DFT results

Formula, Symmetry, System, Method, Remark, Result
alpha-quartz silicon dioxide, "P3_221, #154", "Pt_Si, ground-state configuration in each charge state", DD-r2SCAN, a doubtful state; depends on the cell's size; not checked against measurements, pressure coefficient of the (0/-1) transition level relative to the valence band maximum 78 meV/GPa; pressure coefficient of EC − ε(0/-1) 51 meV/GPa
rhombohedral LaAlO3, R-3c, "vacancy of Al next to a vacancy of O, in its lowest form at each charge", DFT (r2SCAN), "rough, as the host's stress is far from linear; not checked against measurements", pressure coefficient of the (-1/-2) transition level relative to the valence band maximum 7 meV/GPa; pressure coefficient of EC − ε(-1/-2) -13 meV/GPa